The recoil ejection of Br from the surface of initially clean Ru(0001) with 1.3 Br atoms added per nm² (PKA: outermost Br with 3 Br–Ru bonds to the surface, E_PKA = 3.94 eV, direction: outward normal, cell: 0.76 nm², temperature: 0 K, one trajectory) was studied in r2SCAN molecular dynamics, where its m(Br) within the atomic spheres at t = 17.17 fs equals 0.00 μ_B, its m(Br) within the atomic spheres at t = 37.62 fs equals 0.00 μ_B, its m(Br) within the atomic spheres at t = 62.57 fs equals 0.00 μ_B, its m(Br) within the atomic spheres at t = 88.28 fs equals 0.00 μ_B and its m(Br) within the atomic spheres at t = 124.07 fs equals 0.33 μ_B.